DFT results

| Formula | Space group | System | Method | γ_surf [J/m^2] |
|---|---|---|---|---|
| Ca2YIrO6(10-1) surface | P21/c, #14 | outermost layer O, subsurface O, O and Ca | r2SCAN | 1.36 |
| BaTiV2O8 | P-3m1 | (0001) surface, ending in half a plane of Ba over O | r2SCAN | 0.56 |
| LaIrSiN | P4/nmm | (101) surface, ending in La over Ir | r2SCAN | 1.76 |
| spodumene (LiAlSi2O6) | - | (11-1) surface, outermost layer Li, subsurface O | r2SCAN | 1.40 |
| MnTiO4(010) surface | P21/c, #14 | outermost layer 2 O, subsurface MnTi | r2SCAN+U | 1.27 |
| BaMn2Sn2(101) surface | I4/mmm, #139 | outermost layer Sn, subsurface Mn | r2SCAN | 1.00 |
| Pd5Se(001) surface | C2/m, #12 | outermost layer a half layer of Se, subsurface Pd | r2SCAN | 1.07 |
| monoclinic CuF2 | P21/c | (100) surface, ending in F over Cu | r2SCAN | 0.28 |
| Mg2AgSn(102) surface | P4/mmm, #123 | outermost layer Mg, subsurface AgSn | r2SCAN | 0.56 |
| calcium ferrite-type strontium scandate(100) surface | - | outermost layer Sr, subsurface O | r2SCAN | 1.36 |
| BiS2 (bismuth disulfide) | C2/m, #12 | (001) surface, outermost layer S, subsurface S and Bi | r2SCAN+rVV10 | 0.20 |
| SbO2 | Pnna | (010) surface, ending in half a plane of Sb over O | r2SCAN | 0.49 |